{"formula": "CdAl₂SnO₆", "sg": "P-3m1, #164", "xc": "r²SCAN+rVV10", "remark": "doubtful: it includes the strain energy of another functional's geometry", "ΔHf [eV atom⁻¹]": -2.34}
{"formula": "SrMoNO₂", "sg": "P4/mmm, #123", "xc": "r2SCAN meta-GGA", "ΔHf [eV atom⁻¹]": -2.10}